Simulation summary

r²SCAN+rVV10 with HSE06 band edges predicts that Si on B's site in h-BN (P63/mmc) (remark: a charge may not be stable; the host's gap may be too narrow; this method missed its lab check) has a transition level above valence band (+1/0) of 3.56 eV, a transition level below conduction band (+1/0) of 1.96 eV, a transition level above valence band (0/-1) of 3.68 eV and a transition level below conduction band (0/-1) of 1.83 eV. Experiment gives BN (h-BN, P63/mmc) a defect level below the conduction band of 1.2 eV (film, for Si, donor, approximate, measured above 700 K, temperature-dependent resistivity).
r²SCAN with HSE06 band edges gives nickel substituting for germanium in zinc-blende GeSi (remark: less sure for a partly filled d or f shell; a charge may not be stable; this method missed its lab check) a transition level above valence band (-1/-2) of 0.89 eV and a transition level below conduction band (-1/-2) of 0.20 eV.
r²SCAN+rVV10 with HSE06 band edges + a hydrogenic model with r²SCAN's band mass predicts that Ta on W's site in 2H-WS2 (P63/mmc) (remark: spin-orbit coupling matters here, and is left out; less sure for a partly filled d or f shell; this method missed its lab check) has a transition level above valence band (0/-1) of 0.09 eV and a transition level below conduction band (0/-1) of 1.49 eV.
r²SCAN with HSE06 band edges predicts that an iron interstitial in ScAl₇N₈ (Cm) (ordered phase of the alloy) (remark: a lower state may be missing; less sure for a partly filled d or f shell; the host's gap may be too narrow) has a transition level above valence band (+2/+1) of 2.65 eV, a transition level below conduction band (+2/+1) of 2.70 eV, a transition level above valence band (+1/0) of 3.94 eV, a transition level below conduction band (+1/0) of 1.40 eV, a transition level above valence band (0/-1) of 4.83 eV and a transition level below conduction band (0/-1) of 0.51 eV.